Computed values

Q: What does DFT-r2SCAN give for LiCo6P4 (P-6m2)?
A: The average QTAIM charge of Li is 0.88 e, the average QTAIM charge of Co is 0.17 e and the average QTAIM charge of P is -0.48 e.

Task: estimate the DFT-r2SCAN result for Zr2GaSb (P2_1/m).
Answer: average QTAIM charge of Zr 1.27 e, average QTAIM charge of Ga -1.11 e and average QTAIM charge of Sb -1.44 e

Task: estimate the DFT-r2SCAN result for Sr2PtAgN (P4/mmm).
Answer: average QTAIM charge of Sr 1.38 e, average QTAIM charge of Pt -0.40 e, average QTAIM charge of Ag -1.05 e and average QTAIM charge of N -1.30 e

Q: What does r2SCAN+rVV10 give for FeVTe2 (Pmna)?
A: The average QTAIM charge of Fe is 0.26 e, the average QTAIM charge of V is 1.03 e and the average QTAIM charge of Te is -0.65 e.

Task: estimate the DFT-r2SCAN result for UGa2 (P6/mmm).
Answer: average QTAIM charge of U 1.37 e and average QTAIM charge of Ga -0.69 e

Task: estimate the DFT-r2SCAN result for La4Ag3O4S4 (I-42m).
Answer: average QTAIM charge of Ag 0.35 e, average QTAIM charge of La 2.07 e, average QTAIM charge of O -1.33 e and average QTAIM charge of S -1.00 e

Task: estimate the DFT-r2SCAN result for VMoAs4 (Cm).
Answer: average QTAIM charge of V 1.14 e, average QTAIM charge of Mo 0.76 e and average QTAIM charge of As -0.48 e

Task: estimate the DFT-r2SCAN result for Ru3S8 (R-3).
Answer: average QTAIM charge of Ru 0.72 e and average QTAIM charge of S -0.27 e